First-principles data

Calculations on an inhibitor layer of iodoethane (bound by EtI → C2H5* + I*) on amorphous HfO₂ surface with an OH density of 6.7 nm⁻² (simulation cell cross-section 1.19 nm²) with optB88-vdW//r2SCAN+rVV10 (remark: r2SCAN+rVV10 missed its lab check on layers' densities and losses; one patch of a glass that a learned potential made) yield a differential reaction energy per molecule between coverages of 0 and 0.8 nm⁻² of -1.29 eV, a differential reaction energy per molecule between coverages of 0.8 and 1.7 nm⁻² of -1.14 eV and a differential reaction energy per molecule between coverages of 1.7 and 2.5 nm⁻² of -0.13 eV.
With optB88-vdW on rev-vdW-DF2 geometries, we obtain for an ordered monolayer of the sulfonic acid C10H5F17O3S (R-SO3H → RSO3* + H*, R = 1H,1H,2H,2H-perfluorodecyl, H* on a surface anion) on α-Al₂O₃ (surface orientation (0001), no adsorbates) (remark: not checked against measurements; a small difference, which magnifies errors) a differential reaction energy per molecule from 2.56 to 3.41 molecules/nm² (negative = favorable) of -4.0 eV.
With optB88-vdW//r2SCAN+rVV10, we obtain for an inhibitor layer of pyrrole (bound by pyrrole → C4H4N* + ½ H2) on Cu (111), bare (simulation cell cross-section 1.48 nm²) (remark: r2SCAN+rVV10 missed its lab check on layers' densities and losses; the full layer is unfavourable at 200 °C and 100 Pa) a differential reaction energy per molecule between coverages of 3.4 and 4 nm⁻² of -0.07 eV and a differential reaction energy per molecule between coverages of 4 and 4.7 nm⁻² of 0.39 eV.
Calculations on an inhibitor layer of methoxytrimethylsilane (bound by SiMe3(OMe) + H* → SiC3H9* + CH4O) on amorphous SiO₂ surface with an OH density of 4.1 nm⁻² (simulation cell cross-section 1.45 nm²) with HSE06-D3(BJ)//r2SCAN+rVV10 (remark: r2SCAN+rVV10 missed its lab check on layers' densities and losses; one patch of a glass that a learned potential made; the slab has a lower form; this layer may not form) yield a differential reaction energy per molecule between coverages of 0 and 0.7 nm⁻² of -0.60 eV, a differential reaction energy per molecule between coverages of 0.7 and 1.4 nm⁻² of -0.58 eV, a differential reaction energy per molecule between coverages of 1.4 and 2.1 nm⁻² of -0.39 eV, a differential reaction energy per molecule between coverages of 2.1 and 2.8 nm⁻² of -0.21 eV and a differential reaction energy per molecule between coverages of 2.8 and 3.4 nm⁻² of 0.20 eV.